formula, symmetry, method, remark, alloy formation enthalpy from the P3m1 parent compounds NbWSiC3 and VWSiC3 [meV atom⁻¹]
W2VNbSi2C6, "Cm, #8", DFT-PBEsol, doubtful: the cell and its end members may not have kept one structure, -11.15